mBJ predicts that Mg2CaSb2 (space group P-3m1) (ε_biax = -1.5% in the (0001) plane) has an electron effective mass of 0.35 m_e. SCAN predicts that strontiofluorite (strontium difluoride) (15 GPa) has an electron effective mass of 0.52 m_e. DFT (PBE) gives MgZn3Se4 (space group I-42m) an electron effective mass of 0.11 m_e. DFT (PBE) gives AlBN2 (space group P-4m2) an electron effective mass of 0.42 m_e. DFT-LDA predicts that BInN2 (space group I-42d) has an electron effective mass of 0.37 m_e. revTPSS predicts that ScAgO2 (space group P63/mmc) has an electron effective mass of 0.56 m_e. r2SCAN meta-GGA predicts that dipotassium telluride (space group Fm-3m) (ε_biax = -1% in the (001) plane) has an electron effective mass of 0.32 m_e. DFT (PBEsol) gives B1 lithium fluoride an electron effective mass of 0.89 m_e. When CdS (P63mc) is measured, the electron mass is 0.2 m_e (at Γ). DFT (PBEsol) gives wurtzite cadmium(II) sulfide (space group P6_3mc) an electron effective mass of 0.12 m_e. DFT (PBE) predicts that B2NP (space group P3m1) (+0.75% biaxial strain in the (0001) plane) has an electron effective mass of 0.42 m_e. DFT (PBEsol) gives ZnGeN2 (space group R-3m) an electron effective mass of 0.43 m_e. DFT-LDA gives Ga2AlP2N (space group I-4m2) an electron effective mass of 0.15 m_e. SCAN predicts that ScInN2 (space group R3m) has an electron effective mass of 0.22 m_e. GLLB-SC gives AlBAs2 (space group R3m) (remark: doubtful) an electron effective mass of 0.13 m_e. r2SCAN meta-GGA gives zincblende boron nitride (2 GPa) an electron effective mass of 0.38 m_e. LDA (VWN) gives ZnBeS2 (space group P-4m2) (uniaxially strained by -2.4% along [001]) an electron effective mass of 0.50 m_e.